With PBEsol with a finer k-mesh on r2SCAN+rVV10 geometries, we obtain for a shorted capacitor of polar (Pca21) HfO2 (001) between Ti-ended TiN(111) electrodes (8 cation planes thick, rock-salt TiN strained to fit the film, abrupt single-domain model, polarization counted from cubic fluorite, with 1/2 O removed and 1/2 F added for each outermost cation at its top interface, polarized toward the top interface) (remark: not checked against measurements; includes any change in the interface's reconstruction) an energy change from the stoichiometric interface (relative to O2 and F2 at 0 K, uncorrected) of 0.59 eV per O replaced.

Calculations on a shorted capacitor of polar (Pca21) Hf0.5Zr0.5O2 (001) between O-ended RuO2(100) electrodes (8 cation planes thick, ordered alloy, rutile RuO2 strained to fit the film, abrupt single-domain model, polarization counted from cubic fluorite, with 1/2 O removed and 1/2 N added for each outermost cation at its top interface, polarized toward the top interface) with RPBE on r2SCAN+rVV10 geometries (remark: not checked against measurements; an electrode reconstructed; an energy is sensitive to spin; the film became distorted at an interface; the reference film became distorted at an interface; includes any change in the interface's reconstruction) yield an energy change from the stoichiometric interface (relative to O2 and N2 at 0 K, uncorrected) of 2.97 eV per O replaced.